Formula  Method  Remark  Result
Mo(NH2)F4* → Mo(NH2)F3* + F* on the Mo/N-terminated β-Mo2N(001) surface  RPBE//rev-vdW-DF2  -  Ea from the adsorbed reactant 0.78 eV
cyclo[C(CHCH)CCHCHCH]* + * → cyclo[C(CCH)CCHCHCH]* + H* over Rh(211)  r2SCAN+rVV10//rev-vdW-DF2  the same calculation in rev-vdW-DF2 missed its lab check; the slab's lower magnetic state isn't used  Ea from the adsorbed reactant 0.43 eV
CH3CHC(ads) → CH2CHC(ads) + H(ads) on Al-terminated γ-TiAl(110)  optB88-vdW//rev-vdW-DF2  the same calculation in rev-vdW-DF2 missed its lab check  Ea from the adsorbed reactant 1.15 eV
decomposition of surface-bound CH2CHCHCCH2 to surface-bound CH2CCHCCH2 and hydrogen adatom on Mo(111)  rev-vdW-DF2  this method missed its lab check  Ea from the adsorbed reactant 0.48 eV; apparent activation energy relative to the gas-phase reactant -3.16 eV
decomposition of adsorbed Ru(C2H5)(CO) to adsorbed Ru(C2H5) and adsorbed CO on the Ru(10-15) surface  optB88-vdW//rev-vdW-DF2  the same calculation in rev-vdW-DF2 missed its lab check  Ea from the adsorbed reactant 0.15 eV
decomposition of surface-bound CHOH to surface-bound COH and hydrogen adatom on Ni(111)  RPBE//rev-vdW-DF2  -  Ea from the adsorbed reactant 0.12 eV
decomposition of surface-bound HCOOH to surface-bound CHOH and oxygen adatom on Ir(111)  r2SCAN+rVV10//rev-vdW-DF2  the same calculation in rev-vdW-DF2 missed its lab check  Ea from the adsorbed reactant 0.94 eV; apparent activation energy relative to the gas-phase reactant -0.02 eV
the reaction CH2CHC* → CHCHC* + H* on Si-terminated C49-TiSi2(021) (axes a < c < b)  r2SCAN+rVV10//rev-vdW-DF2  the same calculation in rev-vdW-DF2 missed its lab check  Ea from the adsorbed reactant 1.01 eV
dissociation of cyclo[CCHCHCHCH]* into cyclo[CCCHCHCH]* and H* on the Si-terminated PtSi(011) surface (axes b < a < c)  rev-vdW-DF2  this method missed its lab check  Ea from the adsorbed reactant 1.33 eV
the reaction (Cp)* → cyclo[CCHCHCHCH]* + H* on Ni-terminated δ-Ni2Si(100) (axes b < a < c)  rev-vdW-DF2  this method missed its lab check  Ea from the adsorbed reactant 1.02 eV
HI* dissociation to H* and I* on the W(110) surface  rev-vdW-DF2  this method missed its lab check; the saddle is mainly another motion than the bond's breaking  Ea from the adsorbed reactant 0.02 eV; apparent activation energy relative to the gas-phase reactant -0.83 eV
the reaction C2H5* → CH3CH* + H* on Co/Si-terminated CoSi2(110)  rev-vdW-DF2  this method missed its lab check  Ea from the adsorbed reactant 0.52 eV
decomposition of surface-bound CH3CHCH to surface-bound CH3CHC and hydrogen adatom on Co(0001)  optB88-vdW//rev-vdW-DF2  the same calculation in rev-vdW-DF2 missed its lab check  Ea from the adsorbed reactant 0.27 eV
elementary step CCHCHCHCHC_ad → 2 CHCHC_ad on Si-terminated Mo3Si(110)  RPBE//rev-vdW-DF2  -  Ea from the adsorbed reactant 1.01 eV
decomposition of surface-bound CH3C(CH)CH3 to surface-bound CH3C(CH)CH2 and hydrogen adatom on Cu(111)  rev-vdW-DF2  this method missed its lab check  Ea from the adsorbed reactant 1.09 eV
decomposition of adsorbed Al(CH3CH(CH2)CH3)Cl to adsorbed AlCl and CH3CH(CH2)CH3 on the Al/Ni termination of NiAl(110)  r2SCAN+rVV10//rev-vdW-DF2  the same calculation in rev-vdW-DF2 missed its lab check  Ea from the adsorbed reactant 0.65 eV
reaction AlH(N(CH3)2)* → AlH* + N(CH3)2* on Al-terminated θ-CuAl2(001)  rev-vdW-DF2  this method missed its lab check; the surface itself rearranges  Ea from the adsorbed reactant 1.00 eV
surface reaction SiHCl2_ads → SiCl2_ads + H_ads on tetragonal MoSi2(110) terminated by both Mo and Si atoms  optB88-vdW//rev-vdW-DF2  the same calculation in rev-vdW-DF2 missed its lab check  Ea from the adsorbed reactant 0.47 eV